MoPd12 (Im-3) was studied in PET-OMat-S (machine-learned potential), where its polycrystalline longitudinal sound velocity equals 4.414 km s⁻¹, its shear sound speed (polycrystalline) equals 2.041 km s⁻¹ and its θD from elastic constants equals 272.6 K.

ordered Ga2Se0.5S0.5Te2 (Cm) was studied in GGA-PBEsol, where its polycrystalline longitudinal sound velocity equals 3.100 km s⁻¹, its shear sound speed (polycrystalline) equals 1.835 km s⁻¹ and its θD from elastic constants equals 198.2 K.

ordered Si2.5Ge0.5SnC (Cm) was studied in MACE-MPA-0 (machine-learned potential), where its polycrystalline longitudinal sound velocity equals 5.697 km s⁻¹, its shear sound speed (polycrystalline) equals 3.001 km s⁻¹ and its θD from elastic constants equals 375.8 K.

Within HSE, Sc4As2PSe (P4/mmm) is found to have a polycrystalline longitudinal sound velocity of 6.348 km s⁻¹, a shear sound speed (polycrystalline) of 3.798 km s⁻¹ and a θD from elastic constants of 462.2 K.

Within GGA-PBEsol, K3NaAg2SbBi (Pm) is found to have a polycrystalline longitudinal sound velocity of 2.686 km s⁻¹, a shear sound speed (polycrystalline) of 1.460 km s⁻¹ and a θD from elastic constants of 152.6 K.

Within PET-MAD-S 1.6 (machine-learned potential), KBaSb (F-43m) is found to have a polycrystalline longitudinal sound velocity of 3.126 km s⁻¹, a shear sound speed (polycrystalline) of 1.770 km s⁻¹ and a θD from elastic constants of 162.9 K.

Within PET-OMat-S (machine-learned potential), TiFe2Rh (F-43m) is found to have a polycrystalline longitudinal sound velocity of 5.640 km s⁻¹, a shear sound speed (polycrystalline) of 2.816 km s⁻¹ and a θD from elastic constants of 396.8 K.

L12 AgCu3 (Pm-3m) was studied in EAM (force field), where its polycrystalline longitudinal sound velocity equals 4.753 km s⁻¹, its shear sound speed (polycrystalline) equals 2.289 km s⁻¹ and its θD from elastic constants equals 323.6 K.